crystal  space group  functional  K$_{0}$ [GPa]
HfSb  P2$_{1}$3  r2SCAN  117
CoPd$_{2}$CuGe$_{2}$  Pmn2$_{1}$  r2SCAN  167
Ni2MoO5  I41/amd  r2SCAN  130
L1₁-ordered PtCu  -  r2SCAN  219
Mn2VO5  C2/c  r2SCAN+U  113
Hf$_{3}$O  R$\bar{3}$c  PBEsol  159
SrCd$_{2}$Sb$_{2}$  P$\bar{3}$m1  r2SCAN+rVV10  45
Ti$_{2}$Ni$_{2}$In  P4/mbm  r2SCAN  151